Task: estimate the PBEsol ΔSCF on r2SCAN+rVV10 geometries result for a surface Ni atom (bonded to 4 Si, and to C of the adsorbate; 0.1 Å below the adsorbate-free surface's top heavy atom) beside intact adsorbed CF on pristine NiSi(010) in the Pnma setting with b as the smallest lattice parameter (0.89 nm⁻² coverage) (remark: its lab check passed, but had no case like this; the thin slab distorts; the surface is metastable, as it has a lower form; a bond of the surface opens).
Answer: core-level Ni 2p3/2 binding-energy shift (relative to the substrate's own line) -0.65 eV